We ran HSE06 on As on Ga's site near the interface of Al2O3 on As-terminated In0.5Ga0.5As(001) (8.4 Å into the In0.5Ga0.5As from interface 2, the lower As-terminated (001) face of In0.5Ga0.5As against Al2O3, at a site bonded to 4 As) (remark: one site in one model; shallow levels aren't counted) and found that its most stable defect charge state with the Fermi energy at the valence-band maximum of In0.5Ga0.5As is 2 e and its q(EF = E_CBM), In0.5Ga0.5As is 0.00 e.